First-principles data

Within PBEsol on HSE06 geometries, a vacancy of As next to a vacancy of Ga in zinc-blende GaAs (F-43m) (charge +1, spin 1/2, about Cs symmetry, nucleus: As with 3 Ga at 2.45 Å, with the most spin) (remark: sensitive to the k-mesh; rough, as it's sensitive to the k-mesh) is found to have a quadrupole coupling eQVzz/h of ⁷⁵As of 34.8 MHz.